We ran r²SCAN on YAu2Al (R-3m) and found that its electric field gradient Vzz at Au is 15.4 ×10²¹ V/m², its EFG asymmetry parameter η at the Au site is 0.00, its size of the Au NMR quadrupolar coupling CQ is 204 MHz and its max. NQR freq. (Au) is 102 MHz.
When Mg4Au (I4/m) is calculated with r²SCAN, the electric field gradient Vzz at Au is 3.64 ×10²¹ V/m² and the EFG asymmetry parameter η at the Au site is 0.00.
We ran r²SCAN on WNiRhIr (I-4m2) and found that its electric field gradient Vzz at Ir is 1.60 ×10²¹ V/m², its EFG asymmetry parameter η at the Ir site is 0.00, its size of the Ir NMR quadrupolar coupling CQ is 31.6 MHz and its max. NQR freq. (Ir) is 15.8 MHz.
We ran r²SCAN on HfZrPdAu (P4mm) and found that its electric field gradient Vzz at Hf is 10.5 ×10²¹ V/m², its size of the Hf NMR quadrupolar coupling CQ is 854 MHz and its max. NQR freq. (Hf) is 183 MHz.
We ran r²SCAN on YPt4Au8 (I4/mmm) and found that its electric field gradient Vzz at Pt is -15.5 ×10²¹ V/m² and its EFG asymmetry parameter η at the Pt site is 0.44.
When Ta2FePt9 (P4/mmm) is calculated with r²SCAN, the electric field gradient Vzz at Ta is 1.41 ×10²¹ V/m², the EFG asymmetry parameter η at the Ta site is 0.60, the size of the Ta NMR quadrupolar coupling CQ is 108 MHz, the max. NQR freq. (Ta) is 22.3 MHz, the electric field gradient Vzz at Fe is 13.4 ×10²¹ V/m² and the EFG asymmetry parameter η at the Fe site is 0.10.
When LaZrIr2Zn (I-4m2) is calculated with r²SCAN, the electric field gradient Vzz at Ir is -24.0 ×10²¹ V/m², the EFG asymmetry parameter η at the Ir site is 0.58, the size of the Ir NMR quadrupolar coupling CQ is 474 MHz and the max. NQR freq. (Ir) is 250 MHz.
We ran r²SCAN on LaNb4S8 (C2/m) and found that its electric field gradient Vzz at La is -20.8 ×10²¹ V/m².
When YPtAl3 (Pnma) is calculated with r²SCAN, the electric field gradient Vzz at Pt is -6.75 ×10²¹ V/m² and the EFG asymmetry parameter η at the Pt site is 0.47.
We ran r²SCAN on RhIrPt2 (I-4m2) and found that its electric field gradient Vzz at Ir is 2.39 ×10²¹ V/m², its EFG asymmetry parameter η at the Ir site is 0.00, its size of the Ir NMR quadrupolar coupling CQ is 47.3 MHz and its max. NQR freq. (Ir) is 23.6 MHz.
We ran r²SCAN on FeCo3Ir4 (I4/mmm) and found that its electric field gradient Vzz at Fe is -1.37 ×10²¹ V/m², its electric field gradient Vzz at Ir is 12.1 ×10²¹ V/m², its EFG asymmetry parameter η at the Ir site is 0.02, its size of the Ir NMR quadrupolar coupling CQ is 238 MHz and its max. NQR freq. (Ir) is 119 MHz.
We ran r²SCAN on YPdPtIn (P-3m1) and found that its electric field gradient Vzz at Pt is -9.17 ×10²¹ V/m² and its EFG asymmetry parameter η at the Pt site is 0.00.
We ran r²SCAN on La2Y2Au3 (I213) and found that its electric field gradient Vzz at Au is 21.8 ×10²¹ V/m², its EFG asymmetry parameter η at the Au site is 0.11, its size of the Au NMR quadrupolar coupling CQ is 288 MHz and its max. NQR freq. (Au) is 144 MHz.
When Ba6PdAu (P-31c) is calculated with r²SCAN, the electric field gradient Vzz at Ba is -7.57 ×10²¹ V/m², the EFG asymmetry parameter η at the Ba site is 0.30, the size of the Ba NMR quadrupolar coupling CQ is 43.2 MHz, the max. NQR freq. (Ba) is 21.9 MHz, the electric field gradient Vzz at Pd is 0.49 ×10²¹ V/m² and the EFG asymmetry parameter η at the Pd site is 0.00.
We ran r²SCAN on LaIr2Al2 (P4/nmm) and found that its electric field gradient Vzz at La is 0.11 ×10²¹ V/m², its size of the La NMR quadrupolar coupling CQ is 0.562 MHz and its max. NQR freq. (La) is 0.120 MHz.
When Ca5Rh2Au (I4/mcm) is calculated with r²SCAN, the electric field gradient Vzz at Au is 3.42 ×10²¹ V/m², the EFG asymmetry parameter η at the Au site is 0.00, the size of the Au NMR quadrupolar coupling CQ is 45.2 MHz and the max. NQR freq. (Au) is 22.6 MHz.